First-principles data

formula; symmetry; system; theory; remark; result
MoSi2; I4/mmm; Mo randomly substituted for Si, starting from ferromagnetic order, with defects on 18% of silicon positions, or 12.2 out of 100 sites in the crystal; PBEsol; "a cell changed shape, which a film might not allow; relaxed without spin"; "mean absolute value of the on-site magnetic moments mi 0.00 Bohr magnetons; maximum absolute atomic magnetic moment 0.00 Bohr magnetons"
uncovered (110) face of tungsten; -; O atom (bonded to C, and to 2 W of the surface) of intact adsorbed RuCpEt(CO)2, 0.88 nm⁻² coverage; r²SCAN ΔSCF on r²SCAN+rVV10 geometries; its lab check passed, but had no case like this; O 1s core-level binding energy (CLBE, Fermi-level reference, aligned to one measured peak) 531.47 eV
Si vacancy defect near the (001) Si/Si3N4 interface; -; 9.3 Å into the Si from interface 1, at a site bonded to 4 Si; TASK; "one site in one model; a nearby site is lower; a lower state of another sort isn't counted; the defect moves or rebonds away from this site; the same calculation in HSE06 missed its lab check"; energy of the 0/-1 charge transition level above the valence-band maximum of silicon 0.41 eV
Ir_i in amorphous TiO2; -; charge state q = +1, arithmetic mean over cells; r²SCAN+rVV10 on r²SCAN geometries; "not checked against measurements; a learned potential made the glass"; barrier for 10 Å migration out of its deepest site 2.50 eV
uncovered (0001) face of cobalt; -; "C atom (bonded to H and 2 C; one of 2 alike) of intact adsorbed CoCp2, 1.19 nm⁻² coverage"; r²SCAN ΔSCF on r²SCAN+rVV10 geometries; "not checked against measurements; partly dissociated, with a bond stretched by over 18%; at best metastable, as a reacted form is lower"; "shift in C 1s core ionisation energy (binding energy plus adsorbate-free surface work function) relative to carbon attached to 4 H in CH4 gas -1.71 eV; initial-state C 1s binding energy shift (vs. C bound to 4 H in gaseous CH4, work function of the adsorbate-free surface added) 2.33 eV; final-state (FS) term of the C 1s CLS (ref. C bound to 4 H in CH4 gas, adsorbate-free surface WF added) -4.04 eV"
uncovered (0001) face of ruthenium; -; band of the antisymmetric Ga-C stretch of CH3 bonded to Ga (one mode per cell) at the reacting site after the step GaMe3 → GaMe2* + Me*, 1.0 nm² surface cell; rev-vdW-DF2; the product may have lower forms; average interatomic distance in the bonds that stretch 2.004 angstrom
Ge(100)-(2×1), with one H on each dimer atom, after adsorbing 18.8 O per nm²; -; reaction O(g) → O(surface), 1.28 nm² cell; r²SCAN+rVV10; "this method missed its lab check on metals; a rebuilt layer, which a real surface needn't reach"; ΔEr averaged over coverage from 0 to this value -5.53 eV
near-interface O interstitial in the m-ZrO2(001)/a-SiO2 stack; -; 4.1 Å inside a-SiO2 from interface 1, Si coordination number 2 (q = 0) and 2 (q = -2); HSE06; "one site in one model; includes a wider rearrangement of the stack; the defect moves or rebonds away from this site; not converged with the cell's size; its depth differs with its charge; this method missed its lab check; includes rebonding"; mass-weighted displacement ΔQ between charge states 0 and -2 19.6 amu^½ Å